DFT results

baddeleyite (zirconium dioxide), Ge on the Zr site paired with a native O interstitial, q = 0, 4-coordinate O site, point group C1; RPBE at r2SCAN's lattice (remark: the structure may be metastable in r2SCAN); bond length r(O–O) in the defect center: 1.444 angstrom
silanol-terminated SiO2 (α-cristobalite, (101) face) with 4.9 single ≡Si–OH sites per nm², O atom (in C3H9O4Si; bonded to O and C; accepting an H bond from O) of the adsorbed product of the step O-SiMe2(OMe)* + O3 → O-SiMe(OMe)(OOOMe)* (earlier: SiMe2(OMe)2 binds at O-H and loses OMe as MeOH), coverage 0.61 × 10¹⁴ cm⁻²; r2SCAN+rVV10 (remark: the product may have lower forms); O–O bond length: 1.43 angstrom; O-C bond distance: 1.43 angstrom; H-bond distance as acceptor, measured to the H on the donor O: 1.97 angstrom; height above the topmost non-hydrogen atom of the adsorbate-free surface: 1.1 angstrom